Calculated properties

CdZn2Se2Te (P3m1, No. 156) by SevenNet-l3i5 (machine-learned potential) -> E_f -0.6 eV/atom
Sc2Si4O11 (P-1, No. 2), pressure: 1.5 GPa by MGGAC -> calculated electronic band gap 5.1 eV